Computed values

We ran HSE06 with spin–orbit coupling on barium magnesium gallium phosphide (Ba₂MgGa₂P₄) (C2/m, #12) and found that its thermoelectric power of the undoped crystal along its lowest-resistivity direction at 600 K is -882 μV/K, its thermoelectric power of the undoped crystal along its lowest-resistivity direction at 900 K is -615 μV/K, its Seebeck coefficient S of the undoped material at 600 K along the axis of second-highest conductivity is 643 μV/K, its Seebeck coefficient S of the undoped material at 900 K along the axis of second-highest conductivity is 514 μV/K, its Seebeck coefficient α without doping (third most conductive axis, T = 600 K) is -332 μV/K and its Seebeck coefficient α without doping (third most conductive axis, T = 900 K) is -208 μV/K.
We ran HSE06 with spin–orbit coupling on ZrS3 (Cmcm) and found that its σ/τ at zero doping and T = 900 K is 0.00010 ×10¹⁸ per Ω m s.